CuInTiS₄ [P4₁22], (001) face / r²SCAN+rVV10 / surface energy 0.61 J/m2
Mg₃VS₄ [P3̄m1], neutral vanadium vacancy (Vac(V)) / r²SCAN+rVV10 / change of the net moment by a vacancy -4.45 μB
Sr3Sc2O5Te [P4/mmm] / r²SCAN+rVV10 / calculated band gap 2.78 eV
Sr3Cu3Mn2O4S3 [Pmm2] / r²SCAN / density 5.22 g/cm³ / energy above competing phases 77 meV/atom / cohesive energy 4.68 eV/atom / states at Fermi level 0.14 per eV per atom